Simulation summary

At the LDA level, Cu3NiTe3Se in R3m (remark: doubtful: it includes the strain energy of another functional's geometry) shows a ΔH_mix relative to Cu3NiTe4 (P-43m) and Cu3NiSe4 (P-43m) of -7.261 meV atom⁻¹.